Calculated properties

- tetragonal perovskite potassium niobate: DFT-HSE06 computed minimum direct band gap 3.699 eV